First-principles data

Within HISS, Lu₂Sn₂O₇ (lutetium stannate) (C2/m) is found to have a transverse speed of sound in a polycrystal of 2.512 km/s and an elastic Debye temperature of 338.6 K.
Within N12, Hf₅ZrO₆ (P6̄) is found to have a volume of 12 Å³/atom.
Within r²SCAN, CdAs₂PbO₆ (R3) is found to have a formation energy of -1.2 eV/atom.
TiAu₄ (I4/m) (uniaxial [100] strain of -0.75%) was studied in r²SCAN, where its volume equals 17 Å³/atom.
HfRhCuAl (F4̄3m) was studied in GGA-PBEsol, where its resistivity at 300 K equals 48 μΩ cm.
Mo2Ge3 (I4/mmm) was studied in r2SCAN+SOC, where its density of states within about 0.2 eV of the Fermi level equals 0.577 states/eV per atom.
InGa₂Al₂As₅ (R3m) was studied in optB86b-vdW, where its electron effective mass equals 0.04 m_e.
RuAl₅ (P3̄m1) was studied in GGA-PBEsol, where its resistivity at 300 K equals 6 μΩ cm.